crystal & space group & case & method & remark & result \\
\hline
tetragonal Cr2LaSi2C & P4/mmm, no. 123 & neutral Si-on-Cr antisite defect (Si(Cr)), 24-atom simulation cell, with respect to the elemental phases & BEEF-vdW & doubtful: it includes the strain energy of another functional's geometry & defect formation enthalpy ΔH_f 1.86 eV \\
(110)-oriented cubic PtRhFeMg surface & F-43m, no. 216 & 4.3-Å-thick slab & PBEsol & - & specific surface energy 1.64 J m⁻² \\
(10-10)-oriented trigonal AgScTe2 surface & P-3m1, no. 164 & 10.8-Å-thick slab & HSE06 & - & mean nearest-neighbour distance 2.903 Å; film thickness measured between the outermost atomic centers 9.745 Å; shortest interatomic distance 2.826 Å \\
TaWS3Se & - & neutral S vacancy (site 1 of 3) in a sheet, 36-atom cell & HSE06 & - & DOS within ~0.4 eV of E_F 0.348 states/eV per atom \\